According to PBE0, CaLuHfO3N in Pnma has a computed least direct gap of 4.75 eV, a computed band gap with spin-orbit coupling of 4.75 eV, a density of 8.30 g/cm³ and an energy above competing phases of 76 meV/atom.
At the HSE level, InGa3Te4 in Pm shows a computed least direct gap of 1.65 eV and a computed band gap with spin-orbit coupling of 1.55 eV.